SevenNet-l3i5 (machine-learned potential) run on Cu₄AgPt (Pm, No. 6) finished: compression modulus = 156 GPa